First-principles data

According to LAK on r2SCAN geometries, a Zn atom (bonded to 4 O; 3.40 Å from the defect) at an O vacancy holding one H (charge +1; as H on metal; the missing O was bonded to 1 Ga and 2 Zn; nearest metals Ga at 1.7 Å, Zn at 1.9 Å, Zn at 3.3 Å, Zn at 3.3 Å and Ga at 3.3 Å) in a-GaZnO (Ga:Zn = 1:2) (remark: such values missed their lab check; a learned potential made the glass) has a ⁶⁷Zn NQCC (C_Q) of 13.5 MHz.
At the LAK on r2SCAN geometries level, a Zn atom (bonded to 4 O at 1.93 to 2.12 Å) in amorphous Ga-Zn oxide (Ga:Zn = 1:5) (defect-free, quenched sample 6) (remark: such values missed their lab check; a learned potential made the glass) shows a ⁶⁷Zn NQCC (C_Q) of 25.0 MHz.